Simulation summary

According to LAK on r²SCAN geometries, an O atom (bonded to 3 In and 1 Zn at 2.04 to 2.20 Å) in a-InGaZnO₄ (defect-free quenched configuration #3) (remark: such values missed their lab check; a learned potential made the glass) has a ¹⁷O quadrupole coupling constant (C_Q) of 1.45 MHz.